DFT results

r2SCAN with half a core hole run on reduced-density amorphous InGaZnO4 (ρ = 5.53 g cm⁻³), O atom (neighbours Ga at 1.89 Å (which has 4 O), In at 2.06 Å (5 O), In at 2.16 Å (6 O)), defect-free, quenched sample 6, 1 eV broadening, energy scale calibrated to ZnO's measured peak (remark: not checked against measurements; a learned potential made the glass) finished: peak cross-section of the O K-edge absorption (1st of 3 peaks) = 1.15 Mb, peak cross-section of the O K-edge absorption (2nd of 3 peaks) = 1.07 Mb, peak cross-section of the O K-edge absorption (3rd of 3 peaks) = 0.47 Mb